Simulation summary

- AlH2(EtCp) adsorbed on Al/Ru-terminated RuAl(110): detailed balance with unit sticking on r²SCAN+rVV10//rev-vdW-DF2 (remark: the same calculation in rev-vdW-DF2 missed its lab check on binding energies; an adsorbate's ring lies on the surface, and has nearly left its metal; the slab's lower magnetic state isn't used) log10 of the desorption rate constant in s⁻¹ at 200 °C -33.0, log10 of the desorption rate constant in s⁻¹ at 300 °C -23.8, log10 of the desorption rate constant in s⁻¹ at 400 °C -17.4
- Al(CH3)F2 adsorbed on Al-terminated NiAl(100): detailed balance with unit sticking on rev-vdW-DF2 (remark: this method missed its lab check on binding energies) log10 of the desorption rate constant in s⁻¹ at 200 °C -9.0, log10 of the desorption rate constant in s⁻¹ at 300 °C -4.5, log10 of the desorption rate constant in s⁻¹ at 400 °C -1.3